DFT results

compound & space group & system & method & remark & result \\
\hline
Ba$_3$NiO$_4$ & R-3c, rhombohedral & H atom occupying an O lattice site (next to 1 Ni), 1 in every 16 substituted & PBEsol & - & total spin magnetic moment of the cell 7 Bohr magnetons; largest local magnetic moment (spin contribution) 1.229 Bohr magnetons \\
Mg$_2$La$_3$In (110) surface & P4/mmm, tetragonal & film 11.0 angstroms in thickness & HSE06 & - & computed band gap 0.00 eV \\
MnCoPd$_2$Ni$_8$ & P-1, triclinic & - & HSEsol & - & magnetic moment 1.11 μ_B/atom \\
silica & - & (10-11)-oriented film, approx. thickness 14 Å, Se instead of the outermost O & PBEsol & - & E$_{vac}$ − E$_{CBM}$ 4.71 eV \\
Ba$_3$LaSn$_2$O$_9$ & P-3m1, trigonal & neutral missing O atom (6-fold site), calculated in a cell of 30 atoms & PBEsol & - & density of states within about 0.4 eV of the Fermi energy 0.001 states/eV per atom \\
TaNb3W8 & Cm & - & r2SCAN & - & bulk elastic modulus 270 GPa \\
La2Sb4O8BrCl & I4/mmm & - & TM & doubtful: it includes the strain energy of another functional's geometry & LaSb$_2$O$_4$Cl–LaSb$_2$O$_4$Br mixing energy (P4/mmm endmembers as reference) 1.594 meV atom⁻¹ \\
AgNiO2 & C2/c & (001) surface, 7.4 Å film & LDA & - & magnetic moment 0.21 μ_B/atom \\
Ti$_2$Ir$_2$Co$_2$ZnAl & P-4m2, tetragonal & neutral Zn-on-Ti antisite defect (site 1 of 2), calculated in a cell of 32 atoms & optPBE-vdW & - & density of states within about 0.4 eV of the Fermi energy 0.482 states/eV per atom; DOS spin polarization near E$_F$ 22.07 %; total spin magnetic moment of the cell 2.088 Bohr magnetons; largest local magnetic moment (spin contribution) 0.357 Bohr magnetons \\
barium aluminum niobate & Fm-3m, cubic & Mo atom occupying a Nb lattice site, 1 in every 4 substituted & r²SCAN+D3(BJ)-ATM & - & total spin magnetic moment of the cell 1 Bohr magnetons; largest local magnetic moment (spin contribution) 0.629 Bohr magnetons \\
VPt$_2$S$_6$ & P-3m1, trigonal & Fe atom occupying a vanadium lattice site, 1 in every 4 substituted & rVV10 & - & ΔE$_{sub}$ 1.78 eV \\
MgRuRhSi & F-43m & (110) surface, 10.5 Å film & AM05 & - & density of states within about 0.2 eV of the Fermi energy 0.516 states/eV per atom \\